Formula & Space group & Case & Functional & Remark & Result \\
\hline
a-In-Ga-Zn-O (In:Ga:Zn = 5:1:6) containing an H_i defect & - & E$_F$ at the CBM, referenced to ½H$_2$ & DD-PBE0 & a learned potential made the glass; not checked against measurements & SD over samples of the formation energy at the ground-state site, q = +1 0.15 eV; s.d. across samples of the lowest-energy-site defect formation energy (charge state -1, hydride-only data for charge state -1) 0.19 eV \\
amorphous InGaZnO4 & - & O atom (bonded to 1 In, 1 Ga and 1 Zn; 2.43 Å from the defect) at an O vacancy (charge 0; the missing O was bonded to 2 In and 2 Zn; nearest metals In at 1.7 Å, Zn at 1.8 Å, In at 2.4 Å, Ga at 3.0 Å and Zn at 3.5 Å) & r2SCAN meta-GGA & not checked against measurements; a learned potential made the glass; includes a lasting rearrangement of the glass; with the core hole its sign may differ & initial-state oxygen 1s core-electron binding energy minus its mean value in the film without defects -0.06 eV; O 1s BE shift (initial state only, same atom, defective minus pristine) 0.16 eV \\
amorphous SiO2 with 4.1 OH per nm² & - & reaction [C2H2N3]* + Mo(CO)6 → [C2H2N3]Mo(CO)5* + CO at a full inhibitor layer of 1,2,4-triazole (bound by triazole + OH* → C2H2N3* + H2O; 3.4 per nm²), less one molecule per cell,, 1.45 nm² cell & r²SCAN+rVV10 & not checked against measurements; from a constrained structure, not a true saddle; one patch of a glass that a learned potential made; the slab has a lower form & E$_{TS}$ relative to the separated reactants 0.71 eV; activation energy from the adsorbed state 1.40 eV \\
the reaction SiFCH3* → SiCH3* + F* on Si-terminated TaSi2(10-12) & - & - & r²SCAN+rVV10//rev-vdW-DF2 & not checked against measurements & reaction energy with each species adsorbed separately -0.30 eV \\
Ir(CH$_2$CHCH$_2$)/Ir(111) adsorption system & - & - & r²SCAN+rVV10//rev-vdW-DF2 & the same calculation in rev-vdW-DF2 missed its lab check & E$_{form}$ (ref. Ir(s), CH$_4$(g), H$_2$(g)) 3.06 eV \\
pristine Ru(0001) & - & reaction [C2H3N3]* + Ru(tmm)(CO)3 → [C2H3N3]Ru(tmm)(CO)2* + CO (Ru(tmm)(CO)3 = tricarbonyl(trimethylenemethane)ruthenium) at a full inhibitor layer of 1,2,4-triazole (bound by triazole → C2H3N3*; 3.8 per nm²), less one molecule per cell,, 1.57 nm² surface unit cell & rev-vdW-DF2//r²SCAN+rVV10 & not checked against measurements & ΔE$_{rxn}$ (separated reactants → adsorbed products) -2.85 eV \\
NH adsorbed on Mo(110) precovered with 12.5 NH per nm² & - & 1.12 nm² cell & optB88-vdW//rev-vdW-DF2 & the same calculation in rev-vdW-DF2 missed its lab check on clean surfaces; the layer rearranges into a higher form than its reference, and a lower one may exist & E$_f$ (vs. NH$_3$(g), H$_2$(g)) -0.58 eV; change in adsorption energy relative to the clean surface (positive = weaker binding) 0.91 eV \\
beta-silicon nitride & - & interstitial Sn diffusion, path: the lowest for long-range travel along one line, charge 0 & HSE06 hybrid DFT & not checked against measurements & minimum eigenvalue of ΔP$_{ij}$ = P$_{ij}$(saddle) − ⟨P$_{ij}$(ground state)⟩, averaged over orientations, P being the elastic dipole tensor (positive for expansion) -1.8 eV; second-largest eigenvalue of the migration dipole tensor P$_{sad}$ − ⟨P$_{gs}$⟩, ground state averaged over its orientations, positive sign for dilation 0.0 eV; highest principal value of the activation elastic dipole tensor (saddle point minus orientation-averaged ground state, positive for expansion) 0.0 eV \\
HexSH adsorbed on bare TiN(100) & - & undissociated, 0.86 molecules/nm² & r²SCAN+rVV10 & this method missed its lab check & adsorption energy (negative if bound) -1.30 eV \\
(-111)-oriented monoclinic HfO$_2$ after surface hydroxylation (2.3 × 10¹⁴ terminal and 2.3 × 10¹⁴ bridging OH groups/cm²) & - & F atom (bonded to Mo, and to Hf of the surface; one of 3 alike) of intact adsorbed MoF6, 0.76 nm⁻² coverage & PBEsol ΔSCF on r²SCAN+rVV10 geometries & not checked against measurements; partly dissociated, with a bond stretched by over 18% & F 1s CLS vs. Mo-bonded F in gas-phase MoF$_6$ -3.11 eV \\
a-InGaZnO (In:Ga:Zn = 2:3:1) & - & O atom (bonded to 2 In and 1 Ga; 3.88 Å from the defect) at interstitial H (charge -1; as a hydroxyl; nearest metals Ga at 2.3 Å, Ga at 2.4 Å, Ga at 2.5 Å, In at 2.5 Å and In at 2.8 Å) & LAK on r²SCAN geometries & such values missed their lab check; a learned potential made the glass; it may ionize in a larger cell; metals trap two of the electrons, and in HSE06 such forms are almost never as stable as charge +1 & ¹⁷O NMR quadrupolar coupling parameter C_Q 4.52 MHz \\
Se–Pt pair (neutral atoms, isolated) & - & zero of energy at infinitely separated atoms, lowest electronic state obtained & scalar-relativistic LDA & not checked against measurements & interaction potential at an internuclear distance of 0.8 Å 548.5 eV; interaction potential at an internuclear distance of 0.9 Å 336.5 eV; interaction potential at an internuclear distance of 1 Å 207.8 eV \\
non-crystalline Al$_2$O$_3$ with 7.2 surface OH groups per square nanometer & - & MoO2Cl2 adsorbed on a full inhibitor layer of (dimethylamino)trimethylsilane (bound by SiMe3(NMe2) + H* → SiC3H9* + C2H7N; 2.7 per nm²), 1.11 nm² surface unit cell & transition-state theory on ωB97M-V//r²SCAN+rVV10 & not checked against measurements; one patch of a glass that a learned potential made; the slab has a lower form; with estimated vibrations & molecular desorption activation energy from the local Arrhenius slope at 400 °C 0.55 eV; log10 of the molecular desorption rate constant in s⁻¹ at 250 °C 11.1; log10 of the molecular desorption rate constant in s⁻¹ at 400 °C 12.3; log10 of the molecular desorption rate constant in s⁻¹ at 550 °C 13.0 \\
α-AlF3(11-20) & - & ligand transfer F* + HCl → Cl* + HF, which hands Cl to a top Al atom (originally bonded to 5 F), 1.39 nm² cell & rev-vdW-DF2//r²SCAN+rVV10 & not checked against measurements & E$_{ads}$ before reaction (negative = bound) -0.71 eV; energy of the separated products relative to the separated reactants 0.28 eV; reaction energy before product desorption, relative to the separated reactants -0.83 eV; reaction energy of the product desorption step 1.11 eV \\
RbTe$_2$O$_6$ & Fd-3m, no. 227 & relaxed using the r2SCAN functional & LAK + Boltzmann transport with a constant mean free path & the same calculation in r2SCAN missed its lab check; its Fermi surface is small, so slight doping could change this greatly; the mean Hall coefficient's sign depends on the scattering that is assumed & ordinary Hall coefficient R$_0$ in the weak-field limit at 295 K (negative for electron-like carriers) 48.0 ×10⁻¹⁰ m³/C \\
Mn_Mo–V_Se complex in free-standing monolayer 2H-MoSe$_2$ & - & - & HSE06 hybrid DFT & such sites, shapes and spins missed their lab check & nearest-neighbour Mn–Se distance in charge state +1 2.42 angstrom; Mn Bader charge, charge state +1 0.97 e; nearest-neighbour Mn–Se distance in charge state 0 2.43 angstrom; Mn Bader charge, charge state 0 0.97 e; nearest-neighbour Mn–Se distance in charge state -1 2.43 angstrom; Mn Bader charge, charge state -1 0.98 e \\
diamond cubic silicon & Fd-3m, no. 227 & B–C defect pair (B$_{Si}$–C$_{i}$), lowest-energy configuration for each charge state & HSE06 hybrid DFT & - & ΔV$_{rel}$ (q = +1, E$_F$ = E$_V$) -3.8 Å³; relaxation volume for q = +1, E$_F$ at the CBM -6.7 Å³; change in formation energy per unit tensile biaxial strain in the (001) plane for charge state +1 with the Fermi level at the valence band maximum 29 meV/%; strain derivative of the defect formation energy for uniaxial stress along [110] (tensile strain positive), charge state +1, E$_F$ at the VBM, minimum over defect orientations -44 meV/%; strain coefficient of the formation energy (tension positive) for uniaxial loading along [110] with free lateral relaxation, most positive over orientations, charge +1, Fermi level at E$_V$ 72 meV/% \\
a Si dangling bond (backed by two O and one Si) near the interface of SiO2 on Si0.75Ge0.25(110) strained to Si & - & 1.4 Å into the amorphous SiO2 from interface 1, total charge -1, reaction: Si-H + H in a bond of the channel → bare Si + H2 & r²SCAN + harmonic transition-state theory & one path at one site in one model; the bonds that change differ from those named; only H's modes are counted; no tunnelling; the same calculation in HSE06 missed its lab check & forward kinetic isotope effect, k$_H$/k$_D$, at 125 °C 3.7; forward kinetic isotope effect, k$_H$/k$_D$, at 400 °C 2.2 \\
reaction SiF(SH)(g) → SiF(g) + SH(g) & - & - & CCSD(T)//ωB97X-D3(BJ) & not checked against measurements & BDE at 0 K 3.72 eV \\
Co/Si-terminated CoSi(100) with one Co atom 3.0 Å below the surface replaced by Al & - & - & r²SCAN+rVV10 on rescaled rev-vdW-DF2 geometries & the same calculation in rev-vdW-DF2 missed its lab check on pure metals; the slab may have a lower magnetic state; the clean slab may be magnetic & energy to replace one cobalt atom with aluminum, using solid aluminum and ferromagnetic solid cobalt as reservoirs 1.13 eV \\
an O vacancy near the interface of amorphous Al2O3 on amorphous InGaZnO4 & - & 3.1 Å into the amorphous Al2O3 from interface 2, at a site bonded to 3 Al & HISS & one site in one model; shallow levels aren't counted; a lower structure may be missing & most stable charge state over the full E$_F$ range of the a-InGaZnO$_4$ bandgap 2 e \\
HfF$_4$ (100) & - & ligand transfer F* + Al(CH3)3 → CH3* + AlF(CH3)2, which hands CH3 to a top Hf atom (originally bonded to 6 F), surface unit cell of 1.52 nm² & r²SCAN+rVV10 & this method missed its lab check on barriers; a higher saddle may lie on the way & activation barrier relative to the adsorbed state 0.18 eV; transition state energy with respect to the separated reactants -1.33 eV; reverse barrier from the adsorbed products 0.45 eV; max_(i<j) (E$_j$ − E$_i$) along the reaction path, including desorption 1.96 eV \\
twin boundary on (11-26) in WC-type TaN & - & - & r2SCAN meta-GGA & not checked against measurements & work of separation from the relaxed surface energies of the pristine crystal 5.02 J m⁻²; bulk W$_{sep}$ on the GB planes 7.72 J m⁻² \\
the gas-phase dissociative electron attachment e⁻ + SnH3Cl → SnH3 + Cl⁻ & - & - & CCSD(T)//ωB97X-D3(BJ) & not checked against measurements & thermochemical threshold at 0 K 0.41 eV \\
dimerized 2×1 (100) surface of Si$_{0.5}$Ge$_{0.5}$ with one chlorine atom chemisorbed on each dimer atom & - & band of the Ge-Cl stretch of Cl bonded to Ge (4 modes per cell), 1.2 nm² supercell & DFT (PBEsol) & one random arrangement of the alloy & mean length of the bonds involved in the stretch 2.164 angstrom \\
dititanium carbide & Fd-3m, no. 227 & - & r²SCAN+rVV10//rev-vdW-DF2 & not checked against measurements & ΔH$_f$ -0.77 eV per atom \\
Nb–Ta pair (neutral atoms, isolated) & - & energies in the center-of-mass system, collision at zero impact parameter, lowest state found & scalar-relativistic LDA & not checked against measurements; lacks spin-orbit coupling, which matters here & r$_{min}$ at 1 eV 1.632 angstrom; r$_{min}$ at 3 eV 1.592 angstrom; r$_{min}$ at 10 eV 1.496 angstrom; r$_{min}$ at 30 eV 1.350 angstrom; r$_{min}$ at 100 eV 1.139 angstrom \\
gaseous BeF⁺ & - & singlet, cation of: beryllium monofluoride & ωB97X-D3(BJ) & - & zero point energy (ZPE) 0.088 eV; harmonic wavenumber (ω$_e$) 1418 1/cm \\
4H-SiC & P63mc & Be on Si's site next to interstitial O, 4H polytype, charge -2, Cs symmetry, local vibrational mode: the 2nd highest of 5, mostly of atoms other than the defect's O and Be & PBEsol at r²SCAN's lattice & - & ν$_{harm}$ 996 1/cm \\
N-covered (12.1 atoms/nm²), Al/Sc-terminated Al$_3$Sc(111) surface with one I adatom added & - & 1.16 nm² surface supercell & rev-vdW-DF2 & the surface itself rearranges; the layer has a lower arrangement that the search missed; may include a further rebuilding of the surface & adsorption-induced work function shift Δφ -0.11 eV; wavenumber of the stiffest harmonic adsorbate mode 118 1/cm \\
gas-phase negative ion formation via e⁻ + LaF$_2$ → LaF⁻ + F & - & - & r²SCAN-D4//ωB97X-D3(BJ) & not checked against measurements & thermochemical threshold at 0 K 5.92 eV \\
HfN & Fm-3m & Al migration by the interstitial mechanism & RPBE on r²SCAN geometries & not checked against measurements & barrier to long-range 3D migration 2.25 eV; transition-state solution energy of Al, highest saddle, vs. elemental bulk Al 10.84 eV; energy of the true interstitial relative to the lowest-energy configuration, in which it occupies a host site 0.65 eV; direct interstitial hopping barrier (no intermediate substitutional configuration) 1.60 eV \\